Simulation summary

## Al (Fm3̄m), under a constant hydrostatic pressure of 4 GPa, in tension along [100], other stresses relaxed, stress and strain counted from the hydrostatic state
r²SCAN results
remark: not checked against measurements; approximate; only a few wavevectors were tested
ideal strength (true stress, limited by phonon instability): 14.9 GPa
critical engineering tensile strain εc for the first lattice instability: 17.5 %

## Ta (Im-3m), under a constant hydrostatic pressure of 4 GPa, in shear on (112) along [-1-11], other stresses relaxed, stress and strain counted from the hydrostatic state
r²SCAN results
remark: not checked against measurements; approximate; only a few wavevectors were tested
ideal strength (true stress, limited by phonon instability): 6.39 GPa
shear strain (engineering) at the first loss of stability: 15.9 %

## Ga₂O₃ (C2/m), β-gallia-type structure, axes b < c < a, β = 104°, in hydrostatic tension
r²SCAN results
remark: not checked against measurements; approximate; only a few wavevectors were tested
critical true stress σc (elastic instability occurs first): 15.4 GPa
average linear strain ΔL/L0 at the first loss of stability: 3.6 %

## TiN (Fm-3m), in hydrostatic tension
r²SCAN results
remark: not checked against measurements; run without spin, though a magnetic state lies lower at the highest stress; approximate; only a few wavevectors were tested
ideal strength (true stress, limited by phonon instability): 30.6 GPa
average linear strain ΔL/L0 at the first loss of stability: 4.8 %

## MoSi2 (I4/mmm), C11b structure, under a constant hydrostatic pressure of 4 GPa, in tension along [001], other stresses relaxed, stress and strain counted from the hydrostatic state
r²SCAN results
remark: not checked against measurements; approximate; only a few wavevectors were tested
ideal strength (true stress, limited by phonon instability): 34.3 GPa
critical engineering tensile strain εc for the first lattice instability: 10.0 %

## Si₂W (I4/mmm), C11b structure, in biaxial tension in (110), equal strains in the plane, free along its normal
r²SCAN results
remark: not checked against measurements; approximate; only a few wavevectors were tested
ideal strength (true stress, limited by phonon instability): 31.8 GPa
critical biaxial engineering strain εc for the first instability: 8.7 %

## Ir (Fm3̄m), under a constant hydrostatic tension of 2 GPa, in tension along [100], other stresses relaxed, stress and strain counted from the hydrostatic state
r²SCAN results
remark: not checked against measurements; approximate; only a few wavevectors were tested
ideal strength (true stress, limited by phonon instability): 40.1 GPa
critical engineering tensile strain εc for the first lattice instability: 10.7 %

## Pt (Fm3̄m), in shear on (111) along [-1-12], other stresses relaxed
r²SCAN results
remark: not checked against measurements; a lower, probably false magnetic state was set aside; approximate; only a few wavevectors were tested
critical true stress σc (elastic instability occurs first): 2.53 GPa
shear strain (engineering) at the first loss of stability: 5.6 %

## AlRu (Pm3̄m), in uniaxial strain normal to (110), lateral lattice held
r²SCAN results
remark: not checked against measurements; run without spin, though a magnetic state lies lower at the highest stress; approximate; only a few wavevectors were tested
ideal strength (true stress, limited by phonon instability): 36.1 GPa
critical engineering tensile strain εc for the first lattice instability: 17.3 %

## MgO (Fm3̄m), in shear on (111) along [-1-12], other stresses relaxed
r²SCAN results
remark: not checked against measurements; approximate; only a few wavevectors were tested
ideal strength (true stress, limited by phonon instability): 14.2 GPa
shear strain (engineering) at the first loss of stability: 15.3 %

## Rh (Fm-3m), in biaxial tension in (100), equal strains in the plane, free along its normal
r²SCAN results
remark: not checked against measurements; run without spin, though a magnetic state lies lower at the highest stress; approximate; only a few wavevectors were tested
ideal strength (true stress, limited by phonon instability): 21.7 GPa
critical biaxial engineering strain εc for the first instability: 7.2 %

## BN (F4̄3m), in tension along [100], other stresses relaxed
r²SCAN results
remark: not checked against measurements; approximate; only a few wavevectors were tested
critical true stress σc (elastic instability occurs first): 155.7 GPa
critical engineering tensile strain εc for the first lattice instability: 25.2 %

## NTa (P6̄m2), WC-type structure, in compression along [2-1-10], other stresses relaxed
r²SCAN results
remark: not checked against measurements; approximate; only a few wavevectors were tested
critical true stress σc (elastic instability occurs first): 259.3 GPa
engineering compression strain at which the crystal first becomes unstable: 20.9 %

## RuSi (Pm3̄m), in tension along [111], other stresses relaxed
r²SCAN results
remark: not checked against measurements; approximate; only a few wavevectors were tested
ideal strength (true stress, limited by phonon instability): 14.1 GPa
critical engineering tensile strain εc for the first lattice instability: 7.7 %

## AlNi (Pm3̄m), in tension along [100], other stresses relaxed
r²SCAN results
remark: not checked against measurements; approximate; only a few wavevectors were tested
critical true stress σc (elastic instability occurs first): 30.6 GPa
critical engineering tensile strain εc for the first lattice instability: 38.0 %

## AuAl2 (Fm-3m), fluorite-type structure, in tension along [100], other stresses relaxed
r²SCAN results
remark: not checked against measurements; approximate; only a few wavevectors were tested
critical true stress σc (elastic instability occurs first): 11.6 GPa
critical engineering tensile strain εc for the first lattice instability: 16.0 %

## CoSi₂ (Fm3̄m), fluorite-type structure, in biaxial tension in (111), equal strains in the plane, free along its normal
r²SCAN results
remark: not checked against measurements; approximate; only a few wavevectors were tested
ideal strength (true stress, limited by phonon instability): 17.5 GPa
critical biaxial engineering strain εc for the first instability: 5.4 %

## Mo (Im3̄m), in hydrostatic tension
r²SCAN results
remark: not checked against measurements; approximate; only a few wavevectors were tested
ideal strength (true stress, limited by phonon instability): 32.5 GPa
average linear strain ΔL/L0 at the first loss of stability: 5.9 %

## Cu (Fm3̄m), in uniaxial strain normal to (111), lateral lattice held
r²SCAN results
remark: not checked against measurements; approximate; only a few wavevectors were tested
critical true stress σc (elastic instability occurs first): 22.9 GPa
critical engineering tensile strain εc for the first lattice instability: 15.0 %

## HfO₂ (P2₁/c), baddeleyite structure, axes a < b < c, β = 100°, in biaxial tension in (010), equal strains in the plane, free along its normal
r²SCAN results
remark: not checked against measurements; approximate; only a few wavevectors were tested
critical true stress σc (elastic instability occurs first): 13.9 GPa
critical biaxial engineering strain εc for the first instability: 4.9 %

## ZrO2 (P42/nmc), tetragonal structure, in tension along [001], other stresses relaxed
r²SCAN results
remark: not checked against measurements; approximate; only a few wavevectors were tested
critical true stress σc (elastic instability occurs first): 8.14 GPa
critical engineering tensile strain εc for the first lattice instability: 3.5 %

## CeO2 (Fm-3m), fluorite-type structure, in shear on (111) along [11-2], other stresses relaxed
r²SCAN results
remark: not checked against measurements; approximate; only a few wavevectors were tested
ideal strength (true stress, limited by phonon instability): 12.7 GPa
shear strain (engineering) at the first loss of stability: 17.6 %

## W (Im3̄m), in hydrostatic tension
r²SCAN results
remark: not checked against measurements; approximate; only a few wavevectors were tested
ideal strength (true stress, limited by phonon instability): 50.1 GPa
average linear strain ΔL/L0 at the first loss of stability: 10.2 %

## Al₂O₃ (R3̄c), corundum-type structure, in shear on (0001) along [-1100], other stresses relaxed
r²SCAN results
remark: not checked against measurements; approximate; only a few wavevectors were tested
ideal strength (true stress, limited by phonon instability): 22.8 GPa
shear strain (engineering) at the first loss of stability: 19.5 %

## LiO₃Ta (R3c), LiNbO3-type structure, in biaxial tension in (10-10), equal strains in the plane, free along its normal
r²SCAN results
remark: not checked against measurements; approximate; only a few wavevectors were tested
critical true stress σc (elastic instability occurs first): 12.6 GPa
critical biaxial engineering strain εc for the first instability: 5.8 %